Simulation summary

the reaction N2H4* → 2 NH2* on Rh(211) by rev-vdW-DF2 → length of the breaking N-N bond at the TS 1.89 Å, ν‡ (magnitude of the imaginary frequency, fixed slab) 343 cm^-1, net atomic Bader charges summed over the adsorbate in the transition state -0.03 e, ZPE difference between transition state and initial state -0.11 eV
elementary step N2H4* → 2NH2* on the Mo(321) surface by rev-vdW-DF2 → length of the breaking N-N bond at the TS 1.69 Å, ν‡ (magnitude of the imaginary frequency, fixed slab) 537 cm^-1, net atomic Bader charges summed over the adsorbate in the transition state -0.13 e, ZPE difference between transition state and initial state -0.09 eV
elementary step (CH3)2NNH2* → N(CH3)2* + NH2* on Ir(111) at an F precoverage of 11.6 nm⁻², slab area 1.03 × 10⁻¹⁴ cm² per cell by rev-vdW-DF2 → length of the breaking N-N bond at the TS 2.76 Å, ν‡ (magnitude of the imaginary frequency, fixed slab) 56 cm^-1, net atomic Bader charges summed over the adsorbate in the transition state 0.31 e, ZPE difference between transition state and initial state -0.18 eV